{"compound": "NiPtCoFe", "space_group": "Pmmm", "system": "(001)-plane biaxial strain: +1.6%", "method": "EAM (force field)", "volume [Å³ per atom]": 11.8}
{"compound": "Al3TiO6", "space_group": "R3", "system": "(0001)-plane biaxial strain: +1.5%", "method": "GGA-PBEsol", "volume [Å³ per atom]": 9.3}
{"compound": "Al2NP", "space_group": "P3m1", "method": "PET-OMAD-S (machine-learned potential)", "volume [Å³ per atom]": 15.0}
{"compound": "ZnMgGe2O6", "space_group": "R3", "system": "(0001)-plane biaxial strain: -1%", "method": "MACE-MPA-0 (machine-learned potential)", "volume [Å³ per atom]": 10.1}